r2SCAN+U run on Ba2TiO4 (P21/c), temperature: 300 finished: lattice thermal conductivity along the most conductive direction at 300 K (BTE, r2SCAN+U) = 1.52 W m⁻¹ K⁻¹, average κ_L at 300 K without isotope scattering (r2SCAN+U, phonon BTE) = 1.25 W m⁻¹ K⁻¹, r2SCAN+U BTE 4ph share of heat-carrying phonon scattering at T = 300 K = 13.3 %, MFP above which phonons contribute half of κ_L at 300 K from the Boltzmann transport equation with r²SCAN+U = 13.5 nm, a-axis lattice thermal conductivity κ_lat at 300 K (r2SCAN+U, phonon BTE) = 1.12 W m⁻¹ K⁻¹, κ_lat,b (300 K, BTE, r²SCAN+U) = 1.52 W m⁻¹ K⁻¹